Computed values

Q: What does r2SCAN+D3(BJ)-ATM give for substitutional C on the N site (CN) (next to 3 Ga and 1 Sc) in ScIn2Ga3N6 (space group P3m1) (site fraction 1/24)?
A: The net spin magnetic moment per cell is 1 μB and the largest on-site spin moment is 0.519 μB.